Compound & Symmetry & System & Functional & Remark & Result & measured \\
\hline
hexagonal LiNaO & P6$_{3}$/mmc & - & DFT (r2SCAN) & - & strongest Raman line above 50 cm⁻¹ 553 cm⁻¹; scattering efficiency of the strongest Raman line above 50 cm⁻¹ 13.7 10⁻⁹ per cm and steradian; scattering efficiency of all the Raman lines above 50 cm⁻¹, longitudinal ones aside 16.9 10⁻⁹ per cm and steradian; share of the strongest Raman line in the area of all above 50 cm⁻¹, longitudinal ones aside 81 %; highest vibration at Γ, without the longitudinal shift 556 cm⁻¹ & - \\
LiRhGa2 & Fm-3m & - & r2SCAN, from the Fermi surface & - & mean plasma frequency 7.58 eV & - \\
rhombohedral lithium metavanadate (LiVO$_{3}$) & R3c & gap: own, wavelength: 589, thickness: 500 & r2SCAN+rVV10 with independent particles and r2SCAN+rVV10's gap & - & spread of the onset of absorption between polarisations 0.00 eV; absorption coefficient at 589 nm 0.00 per μm; limiting solar efficiency of a film 500 nm thick 4.2 %; electronic permittivity by independent particles 6.65; Abbe number 6.5 & - \\
orthorhombic Na$_{4}$Si$_{5}$O$_{12}$ & Ima2 & gap: HSE06, wavelength: 250, thickness: 500 & r2SCAN+rVV10 with independent particles and HSE06's gap, where absorption reaches 1 per μm & by direct transitions alone, 0.33 eV above the indirect gap & photon energy at which absorption reaches 1 per μm 6.79 eV & - \\
Rb2TlI2Br & P-3m1 & - & DFT (r2SCAN) & - & density 5.02 g/cm³; energy above competing phases 39 meV/atom; cohesive energy 2.69 eV/atom & - \\
LiMgPdCu & F-43m & - & DFT (r2SCAN) & - & volume 14.2 Å³/atom & - \\
zinc-blende lithium fluoride & - & - & hybrid DFT (HSE06) & - & theoretical band gap 10.17 eV & LiF (Fm-3m): band gap 13.6 eV (direct) \\
orthorhombic BiReNb$_{4}$Ti$_{2}$ & Pmmm & - & DFT (r2SCAN) & - & magnetic moment 0.00 μB/atom & - \\
NbSeS & Pm & - & DFT (r2SCAN) & - & largest atomic moment 0.48 μB; magnetisation 0.00 T; lead of parallel spins over the best other order -1 meV per magnetic atom & - \\
rhombohedral AlYTe$_{3}$ & R3m & - & optB86b-vdW & - & theoretical least direct gap 0.49 eV & - \\
triclinic ReZn$_{2}$NaN$_{4}$ & P$\bar{1}$ & - & hybrid DFT (HSE06) & - & theoretical band gap 3.07 eV & - \\
MgBe2P2 & P-3m1 & - & r2SCAN+rVV10 & - & formation energy -0.58 eV/atom & - \\